{"formula": "Cu2Cr3SbSe8", "sg": "R-3m", "case": "spins up-up-down", "xc": "OFR2", "maximum local spin moment [μB]": 2.850, "total energy with respect to the solution started from parallel spins [meV per Cr atom]": 34.09}
{"formula": "BaI4V", "sg": "P2/m, #10", "case": "120-degree spiral spin configuration", "xc": "rev-vdW-DF2", "maximum local spin moment [μB]": 2.619, "energy with respect to the calculation started from parallel spins [meV per V atom]": -1.247}
{"formula": "Mo2Se4Te2V", "sg": "P3m1, #156", "case": "in the unit cell of NbMo2Se4Te2", "xc": "hybrid DFT (HSE06)", "maximum local spin moment [μB]": 1.375}
{"formula": "CrS4Zn2", "sg": "Fmm2, #42", "xc": "rev-vdW-DF2", "maximum local spin moment [μB]": 1.912}
{"formula": "Cu2S5Sr2U", "sg": "C2/m, #12", "case": "+3% strain along the [001] axis, no transverse cell relaxation", "xc": "HISS", "maximum local spin moment [μB]": 1.885}
{"formula": "Ca2NiO4", "sg": "Fd-3m, #227", "case": "in the unit cell of Sr2NiO4", "xc": "hybrid DFT (HSE06)", "maximum local spin moment [μB]": 2.044}
{"formula": "MnSe4TeZn4", "sg": "I-4, #82", "case": "in the unit cell of Cd4MnSe4Te", "xc": "PBEsol+U", "maximum local spin moment [μB]": 4.615}
{"formula": "FePd4", "sg": "I4/m, #87", "case": "120-degree spiral spin configuration", "xc": "AM05", "maximum local spin moment [μB]": 3.193, "ΔE vs. the FM-start solution [meV per Fe atom]": 63.55}